Q: What does r²SCAN give for an In vacancy with added 3 H near the interface of amorphous Al2O3 on amorphous In3GaZn2O8 (2.3 Å into the amorphous In3GaZn2O8 from interface 1) (remark: one site in one model; includes a wider rearrangement of the stack; not checked against measurements)?
A: The E$_b$ (positive = bound) vs. 3 isolated interstitial H atoms 5.3 Å into a-In$_3$GaZn$_2$O$_8$, E$_F$ at the VBM of a-In$_3$GaZn$_2$O$_8$ is -1.36 eV and the energy gained by binding 3 separate interstitial H atoms from 5.3 Å into a-In$_3$GaZn$_2$O$_8$ (positive if bound), E$_F$ at the bottom of the a-In$_3$GaZn$_2$O$_8$ conduction band is 1.27 eV.